| compound | space group | case | functional | remark | result |
|---|---|---|---|---|---|
| wurtzite zinc oxide | - | Zn-site Os (OsZn), charge +1, spin 3/2, about Cs symmetry, nucleus: O with 3 Zn at 1.95 to 2.07 Å and 1 Os at 1.96 Å, 1.96 Å from the atom with the most spin, mean of 2 alike | HSE06 hybrid DFT | the ground state is unsure | isotropic ¹⁷O HFCC -10.5 MHz; anisotropic ¹⁷O hyperfine coupling constant b (A∥ = a + 2b) 3.86 MHz; N↑ − N↓ in the atom's Voronoi cell 0.189 electrons; s-projected spin magnetization within the atom's PAW sphere 0.004 electrons; local p-channel spin population (PAW-sphere projection) 0.113 electrons |
| N2H4 adsorbed on Ru(0001) already carrying 5.9 C2H5 adsorbates per square nanometre | - | simulation cell of 1.02 nm² in the surface plane | r2SCAN+rVV10//rev-vdW-DF2 | the same calculation in rev-vdW-DF2 missed its lab check on clean surfaces | adsorption energy E_ads (negative = bound) -0.69 eV; change in E_ads with respect to the pristine surface (positive = less strongly bound) 1.22 eV |
| reaction TiCpCl3* + H* → TiCpCl2* + HCl* on Si/Ti-terminated Ti5Si3(0001) | - | - | harmonic transition-state theory on RPBE//rev-vdW-DF2 | the program warned about an electronic state; the path's real top is probably higher; only an estimate, as no saddle converged | log10 k_fwd (s⁻¹ per site, unit coverages) at 200 °C -6.1; log10 k_fwd (s⁻¹ per site, unit coverages) at 300 °C -2.6; log10 k_fwd (s⁻¹ per site, unit coverages) at 400 °C -0.1 |
| the reaction SiCl4* → SiCl3* + Cl* on Co/Si-terminated CoSi(100) precovered with 1.9 (EtCp) per nm² | - | 1.56 nm² cell | rev-vdW-DF2 | DFT didn't follow the whole path | dTS(Cl-Si), breaking bond 2.19 angstrom; magnitude of the TS imaginary frequency with the slab atoms held fixed 135 1/cm; net Bader charge of the adsorbate at the transition state -0.32 e; E_ZPE(TS) − E_ZPE(IS) -0.04 eV |
| wurtzite GaN | P63mc | Ca on Ga's site next to interstitial F, charge -2, Cs symmetry, local vibrational mode: the 6th highest of 8 found about its light atoms, in a phonon gap | r2SCAN meta-GGA | further local modes may be missing | angle between the c axis and the displacement of the defect F atom 56 degrees |
| the reaction SiOC(CF3)(CHC(CF3)(O))* → hfac* + Si* on Ir(100) | - | hfac: hexafluoroacetylacetonate | harmonic transition-state theory on RPBE//rev-vdW-DF2 | - | log10 of the forward rate constant in s⁻¹ at 200 °C 5.3; log10 of the forward rate constant in s⁻¹ at 300 °C 6.6; log10 of the forward rate constant in s⁻¹ at 400 °C 7.6; log10 kb (s⁻¹ per site, unit coverages) at 300 °C 4.4 |
| gaseous TaCl4(NiPr2)⁺ | - | doublet, cation of: tetrachloro(diisopropylamido)tantalum | ωB97X-D3(BJ) | the ion is at best metastable | shortest centre–ligand Ta–Cl bond distance 2.226 angstrom; longest centre–ligand distance r_max(Ta–Cl) 2.296 angstrom; r(Ta-N) 2.167 angstrom; smallest Cl–Ta–Cl bond angle 97 degrees; maximum Cl-Ta-Cl angle 157 degrees; Cl-Ta-N bond angle (min.) 78 degrees |
| wurtzite aluminum nitride | P63mc | Hf–Ti complex (HfAl–TiAl), charge -1, spin 3/2, about C1 symmetry, nucleus: N with 2 Al at 1.80 to 1.82 Å, 1 Hf at 2.02 Å and 1 Ti at 2.07 Å, 2.07 Å from the atom with the most spin | DD-PBE0 on HSE06 geometries | the ground state is unsure | ¹⁴N Fermi contact hyperfine constant -1.32 MHz; ¹⁴N anisotropic hyperfine constant b (A∥ = a + 2b) -0.78 MHz; e²Qq/h (¹⁴N) -0.70 MHz; N↑ − N↓ in the atom's Voronoi cell 0.102 electrons |
| β-silicon nitride | P63/m | Al–Ti complex (AlSi–TiSi), charge 0, spin 1/2, about C1 symmetry, nucleus: Si with 4 N at 1.73 to 1.74 Å, 3.34 Å from the atom with the most spin | DD-PBE0 on HSE06 geometries | the isotropic part lacks core polarization | isotropic hyperfine interaction with the ²⁹Si nucleus 5.23 MHz; anisotropic ²⁹Si hyperfine constant b (A∥ = a + 2b) -0.52 MHz |
| InAlP2 (P-4m2) with Se on 3.12% of the P sites (6.8×10²⁰ cm⁻³) | - | ordered alloy, periodic array of neutral dopants, at the undoped r2SCAN lattice, no spin-orbit coupling | HSE06 on r2SCAN geometries | this method missed its lab check; the sampled k-points may miss some valleys | electron optical effective mass (undoped host, same electron concentration, jellium background) 0.415 m0; unscreened plasma frequency of the undoped host with the same number of electrons in a jellium background 1.50 eV |
| beta-gallium oxide | - | Ca–Cl complex (CaGa–ClO), most favourable atomic arrangement for each defect charge | HSE06 hybrid DFT | not checked against measurements | minimum principal component of the elastic dipole tensor for q = 0 (positive = expansive) 22.0 eV; median of the three elastic dipole tensor eigenvalues for the defect with charge 0 (positive when the crystal tends to expand) 24.6 eV; largest eigenvalue of the defect force-dipole tensor at charge 0 (positive when the defect expands the lattice) 28.1 eV |
| a-In-Ga-O (cation ratio In:Ga = 3:1) | - | O atom (neighbours Ga at 1.86 Å (which has 4 O), In at 2.07 Å (6 O), In at 2.09 Å (6 O); 2.92 Å from the defect) at an O vacancy (charge +2; the missing O was bonded to 4 In; nearest metals In at 2.5 Å, In at 2.6 Å, In at 2.7 Å, In at 2.8 Å and Ga at 2.9 Å) | r2SCAN ΔSCF | not checked against measurements; a learned potential made the glass; without the cell's charged background, about 0.2 eV higher per unit of positive charge | O 1s chemical shift in binding energy, referenced to the average of all O sites in the defect-free film -0.09 eV |
| amorphous InGaZnO4 quenched at 3 K/ps | - | Zn atom (bonded to 4 O and 1 H; to 4 O without the defect; 1.84 Å from the defect) at an O vacancy with one H 3.4 Å away (charge -1; as H on metal; the missing O was bonded to 2 Ga and 2 Zn; the metals nearest to the vacant site are Zn at 1.3 Å, Zn at 1.6 Å, Ga at 2.3 Å, In at 2.8 Å and Ga at 3.2 Å) | LAK on r2SCAN geometries | such values missed their lab check; a learned potential made the glass; it may ionize in a larger cell; metals trap two of the electrons, and in HSE06 such forms are almost never as stable as charge +1 | ⁶⁷Zn quadrupolar coupling constant C_Q -10.4 MHz |
| Ta2N (ditantalum nitride) | P-31m | one He atom captured by the Ta monovacancy, He coordinated by 3 N | r2SCAN meta-GGA | not checked against measurements | binding energy of interstitial helium to the vacancy excluding ZPE (positive for attraction) 3.70 eV; interstitial He–vacancy binding energy including zero-point energy (positive = attractive) 3.71 eV |
| cleavage of the In–N bond by aqueous HF2⁻ in the In(OH)F(H2O)-NHIn(OH)2(H2O) cluster model of InN | - | 3 extra explicit H2O, [etchant] = 1 M, incoming ligand coordinates to the metal first | LC-ωPBE-D3(BJ)/SMD//B3LYP-D4 | this method missed its lab check; includes the metal's uptake of water; the metal may hold too few waters; forms with a further bridge, which can be much lower, were left out | Gibbs free energy of association of the separated reactants into the reactant complex at 25 °C -39.6 kJ/mol; G(TS1) − G(separated reactants) for In-F formation and In-O cleavage at 25 °C -9.9 kJ/mol |
| gas-phase ligand exchange between GeH2(CH3)2 and Al(CH3)3 to form GeH(CH3)3 and AlH(CH3)2 | - | - | r2SCAN-D4//ωB97X-D3(BJ) | not checked against measurements | heat of reaction ΔH at 298 K 14.8 kJ/mol |
| hafnon (hafnium silicate) | - | vacancy on the Si sublattice (VSi), charge +2, spin 2, about Cs symmetry, nucleus: Hf with 8 O at 2.06 to 2.30 Å, 4.68 Å from the atom with the most spin | HSE06 hybrid DFT | a lower, rearranged state exists; the state is in doubt | N↑ − N↓ in the atom's Voronoi cell -0.019 electrons; s-projected spin magnetization within the atom's PAW sphere -0.001 electrons; local p-channel spin population (PAW-sphere projection) -0.001 electrons; d-orbital spin population in the atom's PAW sphere -0.018 electrons |
| bare TiO2 rutile (110) surface | - | Cl atom (in Cl3Ti; bonded to Ti) of the adsorbed product of the step TiCl4 → TiCl3* + Cl*, θ = 0.87 nm⁻² | HSE06 ΔSCF on r2SCAN+rVV10 geometries | not checked against measurements; the product may have lower forms | Cl 2p3/2 XPS chemical shift referenced to the Cl atom bonded to Ti in the free TiCl4 molecule -1.82 eV |
| amorphous In-Zn oxide (In:Zn = 1:2) | - | O atom (neighbours Zn at 1.95 Å (which has 4 O), In at 2.09 Å (6 O), Zn at 2.18 Å (5 O), In at 2.19 Å (5 O)), defect-free, quenched sample 4, 1 eV broadening, energy scale calibrated to ZnO's measured peak | LAK with a full core hole on r2SCAN geometries | not checked against measurements; a learned potential made the glass | oxygen K-edge photoabsorption cross section at peak 1 of 2 0.85 Mb; oxygen K-edge photoabsorption cross section at peak 2 of 2 0.81 Mb |
| amorphous HfO2 surface at a coverage of 6.7 OH per nm² | - | C atom (bonded to 3 H and C; one of 3 alike) of intact adsorbed tBuOH, θ = 0.84 nm⁻² | r2SCAN ΔSCF on r2SCAN+rVV10 geometries | its lab check passed, but had no case like this; one small patch, and a learned potential made the glass | EB(C 1s) (adsorbate-free surface E_vac = 0, calibrated to one experimental line) 289.76 eV |
| Cu (copper) | Fm-3m | Co_Cu-N_i pair, 108-site cell, d_pair = 4.03 Å, 1 host neighbor in common, CN(N–Cu) = 6 | RPBE on rescaled r2SCAN geometries | not checked against measurements | pair binding energy (positive when binding is favorable) 0.019 eV |
| a C dangling bond (backed by three C, a C on a Si site of the top layer) near the interface of SiO2 on the polar faces of 4H-SiC (model 4) | - | 0.9 Å into the 4H-SiC from interface 1, the Si face, (0001), of 4H-SiC against SiO2, total charge 0, reaction: C-Cl + H2O → C-OH + HCl | r2SCAN+rVV10 | one path at one site in one model; an end point may not be fully relaxed; the path dips below its start; not checked against measurements | activation energy of the forward reaction 2.22 eV; ΔE = E_final − E_initial 0.14 eV |
| amorphous In-Ga-Zn-O (In:Ga:Zn = 1:4:1) | - | Zn atom (bonded to 4 O; 3.77 Å from the defect) at an O vacancy (charge 0; the missing O was bonded to 1 In and 2 Ga; nearest metals Ga at 1.8 Å, In at 1.8 Å, Ga at 2.6 Å, Ga at 3.3 Å and Ga at 3.3 Å) | HSE06 on r2SCAN geometries | such values missed their lab check; a learned potential made the glass | ⁶⁷Zn quadrupolar coupling constant C_Q 26.7 MHz |
| reaction MoO2(acac)2(g) + H2(g) → Mo(s) + 6 CO(g) + 4 CH4(g) | - | acac: acetylacetonate | optB88-vdW//rev-vdW-DF2 | this method missed its lab check, putting depositions too far uphill | electronic energy change of the reaction, ΔE 6.16 eV; ΔG_rxn (200 °C, each gas at 1 bar) -0.22 eV; ΔG_rxn (300 °C, each gas at 1 bar) -1.44 eV; ΔG_rxn (400 °C, each gas at 1 bar) -2.64 eV |